Computed values

compound	symmetry	system	method	DOS within ~0.2 eV of E_F [states/eV per atom]
MnP-type molybdenum monoarsenide	-	(001) face, 6.4 Å thick film	PW91	0.999
TiVSi2	Cmmm	(010) surface, 8.4 Å film	PBEsol	0.792